first intermediate in the aqueous cleavage of the Si-Si bond of SiF3-SiF3 (a cluster model of silicon) by water, 3 further explicit waters, in pure water, associative path; at this point: adduct | B3LYP-D4/C-PCM | Si-Si distance (bond to the leaving group) 2.364 Å
first transition state in the aqueous cleavage of the Si-Si bond of Si(OH)-Si at a corner of a ten-atom cage cut from silicon and capped with H, as on a (111) face (a cluster model of silicon) by NH2O⁻, 3 further explicit waters, etchant at 1 mol/L, associative path; at this point: Si-O forms and H transfer | B3LYP-D4/C-PCM | Si-Si distance (bond to the leaving group) 2.485 Å | magnitude of the imaginary frequency 966 cm-1 | Si-O distance (forming bond) 2.019 Å | angle between the forming bond and the bond to the leaving group 176 degrees